| crystal | symmetry | case | method | remark | result |
|---|---|---|---|---|---|
| C6H10N4O | No. 2 | at 0.5 GPa | DD-RSH-CAM | - | computed band gap 7.43 eV |
| C8H7BrO2 | No. 2 | - | rVV10 | doubtful | mean electron mass 6.05 m_e |
| CdCu2GeS2Te2 | No. 42 | - | r2SCAN | - | energy of formation -0.33 eV/atom |
| TiZrPb2N4 | No. 99 | - | WC | - | computed smallest direct gap 0.593 eV |